First-principles data

| compound | symmetry | system | method | remark | result |
|---|---|---|---|---|---|
| CaNi3Zn2 | P6/mmm | (11-21) surface, no spin | r2SCAN meta-GGA | - | work function 3.94 eV |
| Ni4TiGeO8 | R3m | - | HSE06 hybrid DFT | - | magnetic moment per atom 0.00 μB/atom |
| SrSi6N8 | Imm2 | - | r2SCAN+rVV10 | - | formation energy per atom -1.36 eV/atom |
| Hg3In2Te6 | C2 | - | r2SCAN meta-GGA | - | density 6.75 g/cm³; energy above the lowest-energy combination of other phases 4 meV atom⁻¹; cohesive energy (E_coh) 2.13 eV/atom |
| Zr3Zn | Pm-3m | - | r2SCAN meta-GGA | - | shear modulus 49 GPa; Young's modulus 126 GPa |
| BaZr(BO3)2 | R-3c | - | r2SCAN+rVV10 | - | formation energy per atom -3.22 eV/atom |
| CaMgNi4 | F-43m | (211) surface | r2SCAN meta-GGA | - | surface energy per unit area 1.58 J m-2 |
| FeBeB | Pnma | transition: Néel | r2SCAN meta-GGA | - | energy of the spin-disordered state relative to the magnetically ordered state 55 meV per spin; proportion of spin magnitude preserved under magnetic disorder 99 %; pressure difference Δp (magnetically disordered minus ordered) 0.4 GPa |
| Cs3FeO3 | P2_1/c | - | r2SCAN meta-GGA | - | magnetic moment per atom 0.00 μB/atom |
| SrFe2Ge2 | C2/m | - | r2SCAN meta-GGA | - | max. atomic moment 2.77 μB; saturation magnetisation μ_0M_s 0.00 T; abs(P(EF)) 0.00 %; energy advantage of parallel spin alignment over the best alternative arrangement -56 meV per magnetic atom |
| (001) Cr7(PO4)6 surface | P-1 | - | r2SCAN meta-GGA | - | IP 4.52 eV |
| AlIr2O6 | P321 | - | r2SCAN meta-GGA | the magnetic order is undecided | max. atomic moment 0.46 μB; saturation magnetisation μ_0M_s 0.00 T; abs(P(EF)) 0.00 %; energy advantage of parallel spin alignment over the best alternative arrangement -3 meV per magnetic atom |
| CsCuO2 | Cmcm | - | r2SCAN meta-GGA | - | shear modulus 13 GPa; Young's modulus 35 GPa |
| K2SrBe2F8 | R-3m | - | AFQMC on cohesion (with the RPA's size correction) | - | AFQMC atomization energy per atom 4.94 eV/atom; fraction of the cohesive energy due to electron correlation 23 % |
| (110) LiSiB surface | F-43m | - | r2SCAN meta-GGA | - | surface energy per unit area 1.75 J m-2 |
| Zn2(BO3)(OH) | P2_1 | - | r2SCAN meta-GGA | - | shear modulus 22 GPa; Young's modulus 54 GPa |
| Li2Pt2H5 | Imma | - | HSE06 hybrid DFT | - | calculated electronic band gap 0.00 eV |
| (010) InNbO4 surface | P2/c | - | r2SCAN meta-GGA | - | IP 7.31 eV |
| Ni2V4O9 | Cc | - | r2SCAN+U | the magnetic order is undecided | max. atomic moment 1.65 μB; saturation magnetisation μ_0M_s 0.16 T; energy advantage of parallel spin alignment over the best alternative arrangement -22.3 meV per magnetic atom |
| NaAlTe2 | I4/mcm | - | r2SCAN+rVV10 | - | magnetic moment per atom 0.00 μB/atom |
| ZnIrF6 | R-3 | - | r2SCAN meta-GGA | the magnetic order is undecided | max. atomic moment 0.52 μB; saturation magnetisation μ_0M_s 0.12 T; energy advantage of parallel spin alignment over the best alternative arrangement 0.0 meV per magnetic atom |
| CuMg2GaS4 | I-42m | - | r2SCAN meta-GGA | - | calculated electronic band gap 2.06 eV |
| Co4GaGe3 | R3 | - | r2SCAN meta-GGA | - | magnetic moment per atom 0.38 μB/atom |
| RhSbTe | P2_13 | - | r2SCAN+D4 | - | shear modulus 75 GPa; Young's modulus 185 GPa |